Calculations on thermal ALD of W on W(110) using WOF4 and CO (doses: 10 Pa for 2 s then 100 Pa for 10 s, with 5 s purges) with a mean-field microkinetic model on optB88-vdW//rev-vdW-DF2 (worse than guessing on published processes) (remark: this model missed its lab check; saturation is unsure, as dense layers rebuild the surface; no growth of W, with solid C favoured; that may be false, as this functional puts deposition too far uphill; the outcome rests on a by-product's vapour pressure, which is very unsure) yield a net number of W atoms deposited per unit area per cycle at 200 °C of 0.00 atoms/nm².